Calculated properties

rev-vdW-DF2 gives CH3C(CH)CC(CH2)CH3 on Ru(10-11) a shortest bond from adsorbate C to surface Ru of 2.02 Å, a shortest bond from adsorbate H to surface Ru of 1.97 Å, a longest C-C bond length within the adsorbate of 1.52 Å and a C-H bond length within the adsorbate of 1.15 Å.